{"formula": "TaRu2P2", "sg": "P-3m1", "case": "on the lattice of TaNi2P2", "xc": "optPBE-vdW", "density of states within about 0.2 eV of the Fermi level [states/eV per atom]": 0.653}